crystal; system; theory; remark; result
amorphous SiO2 with 4.1 OH per nm²; "etch step (*O)SiF3 + H2O(g) → *OH + SiF3(OH)(g) (H2O breaking the last Si-O back bond; once the site has reacted with 2 HF), at a site where one Si atom starts bonded to F at 1.57, F at 1.57, F at 1.57, O at 1.59 Å, 1.45 nm² cell"; transition-state theory on RPBE//r2SCAN+rVV10; "r2SCAN+rVV10 missed its lab check on barriers; one patch of a glass that a learned potential made; one site of one small amorphous model; the surface is metastable, as it has a lower form"; "log10 of the rate of crossing the barrier in s⁻¹ (from the gas at 1 Torr, per free site, 250 °C) -10.5; log10 of the rate of crossing the barrier in s⁻¹ (from the gas at 1 Torr, per free site, 600 °C) -5.8; log10 of the rate constant of crossing the barrier in s⁻¹ (from the adsorbed state, 25 °C) -15.2; log10 of the rate constant of crossing the barrier in s⁻¹ (from the adsorbed state, 250 °C) -3.6; log10 of the rate constant of crossing the barrier in s⁻¹ (from the adsorbed state, 600 °C) 2.5"
hydrogen-terminated silicon (111) with one Si-H bond per top-layer atom; "etch step (*Si)Si(OH)3 + H2O(g) → *SiH + Si(OH)4(g) (H2O breaking the last Si-Si back bond; once the site has reacted with 2 H2O), A_cell = 1.15 nm²"; transition-state theory on RPBE//r2SCAN+rVV10; r2SCAN+rVV10 missed its lab check on barriers; "log10 of the rate of crossing the barrier in s⁻¹ (from the gas at 1 Torr, per free site, 25 °C) -20.6; log10 of the rate of crossing the barrier in s⁻¹ (from the gas at 1 Torr, per free site, 250 °C) -11.2; log10 of the rate of crossing the barrier in s⁻¹ (from the gas at 1 Torr, per free site, 600 °C) -6.2; log10 of the rate constant of crossing the barrier in s⁻¹ (from the adsorbed state, 25 °C) -12.6"
(0001) face of beta-Si3N4 carrying 6.0 NH2 and 6.0 NH groups per square nanometer; etch step (*N)2(*NH)Si(CH3) + HF(g) → (*N)2SiF(CH3)···*NH2 (HF adding across the Si-N back bond (to *NH)), A_cell = 1.50 nm²; transition-state theory on RPBE//r2SCAN+rVV10; "r2SCAN+rVV10 missed its lab check on barriers; a higher saddle may lie on the way"; "log10 of the rate of crossing the barrier in s⁻¹ (from the gas at 1 Torr, per free site, 250 °C) -10.6; log10 of the rate of crossing the barrier in s⁻¹ (from the gas at 1 Torr, per free site, 600 °C) -5.4; log10 of the rate constant of crossing the barrier in s⁻¹ (from the adsorbed state, 25 °C) -17.5; log10 of the rate constant of crossing the barrier in s⁻¹ (from the adsorbed state, 250 °C) -4.6; log10 of the rate constant of crossing the barrier in s⁻¹ (from the adsorbed state, 600 °C) 2.2"
bare InP(110); "reaction Si2H6(g) → SiH3* + SiH3* (dissociative adsorption; SiH3 goes to the In atom and SiH3 to the P atom) at two top atoms that surface each other across a trough (bare In and bare P), A_cell = 1.47 nm²"; transition-state theory on RPBE//r2SCAN+rVV10; r2SCAN+rVV10 missed its lab check on barriers; "log10 of the rate of crossing the barrier in s⁻¹ (from the gas at 1 Torr, per free site, 400 °C) -7.5; log10 of the rate of crossing the barrier in s⁻¹ (from the gas at 1 Torr, per free site, 550 °C) -5.8; log10 of the rate of crossing the barrier in s⁻¹ (from the gas at 1 Torr, per free site, 700 °C) -4.6"
H-passivated Si(001)-(2×1); "reaction GaCl3(g) + H* → GaCl2* + HCl(g) (exchange with a surface group; the two bonds swap partners) at a surface Ge atom next to Si, in-plane supercell area 2.36 nm²"; transition-state theory on RPBE//r2SCAN+rVV10; not checked against measurements; "log10 of the rate of crossing the barrier in s⁻¹ (from the gas at 1 Torr, per free site, 400 °C) -7.1; log10 of the rate of crossing the barrier in s⁻¹ (from the gas at 1 Torr, per free site, 600 °C) -4.9; log10 of the rate of crossing the barrier in s⁻¹ (from the gas at 1 Torr, per free site, 800 °C) -3.4; log10 of the rate of crossing the barrier in s⁻¹ (from the gas at 1 Torr, per free site, 1000 °C) -2.4"
2×1-reconstructed Ge(001), otherwise H-terminated; reaction Si2H6(g) → Si2H5* + H* (dissociative adsorption) at the two atoms of one dimer (bare Ge and bare Ge), in-plane supercell area 2.56 nm²; transition-state theory on HSE06-D3(BJ)//r2SCAN+rVV10; r2SCAN+rVV10 missed its lab check on barriers; "log10 of the rate of crossing the barrier in s⁻¹ (from the gas at 1 Torr, per free site, 300 °C) 2.2; log10 of the rate of crossing the barrier in s⁻¹ (from the gas at 1 Torr, per free site, 400 °C) 2.2; log10 of the rate of crossing the barrier in s⁻¹ (from the gas at 1 Torr, per free site, 500 °C) 2.1; log10 of the rate constant of crossing the barrier in s⁻¹ (from the adsorbed state, 300 °C) 7.4; log10 of the rate constant of crossing the barrier in s⁻¹ (from the adsorbed state, 400 °C) 8.1; log10 of the rate constant of crossing the barrier in s⁻¹ (from the adsorbed state, 500 °C) 8.6"